Simulation summary

According to transition-state theory on optB88-vdW//r2SCAN+rVV10, the reaction N-H* + MoCl5 → N-MoCl4* + HCl on AlN(0001), with NH2 on three in four of the top Al atoms and NH3 on the rest (1.00 nm² cell, gas at 10 Pa) (remark: r2SCAN+rVV10 missed its lab check on sticking probabilities; a lower path may exist; a proton moves first, over the path's highest saddle; includes a surface proton's move; other bonds change too; the polar slab has an unscreened field) has a k_B T² d ln k/dT for the reaction from the adsorbed state at 250 °C of 0.49 eV and a log10 k_fwd (k_fwd in s⁻¹, adsorbed reactant) at 250 °C of 8.8.

According to ωB97M-V//ωB97X-D3(BJ), the gas-phase dissociation SiH(NMe2)2⁺ → SiH(NMe2) + NMe2⁺ (remark: not checked against measurements; a ground state's spin is unsure; the ion is taken intact, though it has a lower isomer) has a fragmentation energy at 0 K of 5.56 eV.